DFT results

rhombohedral Ba3 Ni1 O4 [R-3c, #167], cobalt replacing nickel, 1 of 4 replaced by HSE06 (remark: doubtful: it includes the strain energy of another functional's geometry) → substitutional energy -0.43 eV
tetragonal Ca1 Pb4 S5 [I4/m, #87], antimony replacing lead, 1 of 12 replaced by r²SCAN → substitutional energy 2.03 eV
ZrTi3Ge3Si5 [P2], As substituting for Ge (next to 2 Ge, 3 Si, 3 Ti and 2 Zr), 1 in 9 by LDA (remark: doubtful: it includes the strain energy of another functional's geometry) → substitutional energy -0.54 eV
Ir2NiCu2Al5 [Amm2], Si substituting for Al (next to 6 Al, 6 Cu and 2 Ni), 1 in 20 by PBEsol → substitutional energy 0.84 eV
cubic Cu1 Ir1 Rh1 Si1 [F-43m, #216], manganese replacing copper, 1 of 8 replaced by r²SCAN → substitutional energy -0.77 eV
trigonal germanium [P-3m1, #164], substitutional molybdenum impurity, 1 of 36 replaced by r²SCAN → substitutional energy 2.49 eV
rhombohedral Ag1 As1 O3 [R-3, #148], copper replacing silver, 1 of 8 replaced by PBEsol → substitutional energy -0.03 eV
tetragonal Ni1 Pt3 Si4 Zr2 [P-4m2, #115], palladium replacing nickel, 1 of 4 replaced by HSE06 → substitutional energy -0.03 eV
MnAl12 [Im-3], W substituting for Mn, 1 in 4 by PET-OMat-S (machine-learned potential) → substitutional energy 0.16 eV
RbCu2I3 [Pnma], Cs substituting for Rb, 1 in 8 by PET-MAD-S 1.6+D3(BJ) (machine-learned potential) → substitutional energy -0.10 eV
cubic Au1 Ca2 Pt1 [Fm-3m, #225], sodium replacing calcium, 1 of 16 replaced by PET-OMat-S (machine-learned potential) → substitutional energy 1.14 eV
orthorhombic Co1 Ir3 [Imm2, #44], gold replacing cobalt, 1 of 9 replaced by PBEsol → substitutional energy 1.28 eV
triclinic Cd3 Hg4 S1 Te6 [P1, #1], zinc replacing mercury (site 2 of 4), 1 of 8 replaced by PBEsol → substitutional energy -0.50 eV
rhombohedral H1 S2 Ta1 [R3m, #160], iodine replacing sulfur (site 1 of 2), 1 of 14 replaced by PET-OMat-S (machine-learned potential) (remark: doubtful: it includes the strain energy of another functional's geometry) → substitutional energy 0.71 eV
tetragonal Ba1 Ga4 [I4/mmm, #139], lanthanum replacing barium, 1 of 5 replaced by r²SCAN+D3(BJ) → substitutional energy -0.28 eV
monoclinic Ag1 C1 N1 O1 [P21/m, #11], antimony replacing silver, 1 of 8 replaced by rVV10 → substitutional energy 1.22 eV
trigonal Hf1 S1 Se3 Ta1 [P3m1, #156], iodine replacing sulfur, 1 of 4 replaced by r²SCAN+D3(BJ) → substitutional energy 0.10 eV
W [Im-3m], Pd substituting for W, 1 in 32 by r²SCAN+SOC (remark: doubtful) → substitutional energy 1.45 eV
hexagonal Al5 W1 [P6322, #182], sodium replacing tungsten, 1 of 8 replaced by PET-OMat-S (machine-learned potential) → substitutional energy 3.12 eV
1T-titanium diselenide, cadmium replacing titanium, 1 of 9 replaced by rev-vdW-DF2 (remark: doubtful: it includes the strain energy of another functional's geometry) → substitutional energy 3.72 eV
hexagonal gallium(II) telluride [P63/mmc, #194], phosphorus replacing tellurium, 1 of 16 replaced by r²SCAN+D3(BJ) → substitutional energy 0.92 eV
monoclinic C6 Ge5 Si3 [Cm, #8], arsenic replacing silicon (site 3 of 3), 1 of 9 replaced by r²SCAN → substitutional energy 2.18 eV
Na2SrThTe4 [P2/m], S substituting for Te (next to 3 Na, 1 Sr and 2 Th), 1 in 16 by HSE06 → substitutional energy -0.82 eV
tetragonal copper indium telluride [I-42d, #122], mercury replacing copper, 1 of 10 replaced by PET-OMat-S (machine-learned potential) → substitutional energy 0.33 eV
4Hb-tantalum(IV) sulfide, tin replacing tantalum (site 2 of 2), 1 of 12 replaced by LDA (remark: doubtful: it includes the strain energy of another functional's geometry) → substitutional energy 4.28 eV
trigonal Mg1 Mo2 N4 Zn1 [P-3m1, #164], phosphorus replacing nitrogen (next to 3 Mg and 3 Mo), 1 of 16 replaced by HSE06 → substitutional energy 3.22 eV
yttrium orthoaluminate perovskite, tin replacing yttrium, 1 of 8 replaced by PBEsol → substitutional energy 6.91 eV
KIrS2 [R3m], Se substituting for S (site 1 of 2), 1 in 14 by MACE-MPA-0 (machine-learned potential) → substitutional energy 0.27 eV
cubic Rh1 Sn2 [Fm-3m, #225], aluminum replacing tin, 1 of 16 replaced by PBEsol → substitutional energy -0.14 eV
hexagonal Mo1 S8 Ta2 W1 [P-6m2, #187], antimony replacing tungsten, 1 of 4 replaced by rev-vdW-DF2 → substitutional energy 4.82 eV
K2NaInBr4 [P2/m], Ni substituting for In, 1 in 4 by r²SCAN → substitutional energy 2.02 eV
As1 Ni5 Te2, phosphorus replacing arsenic in a sheet, 1 of 4 replaced by PET-OMat-S (machine-learned potential) → substitutional energy -0.66 eV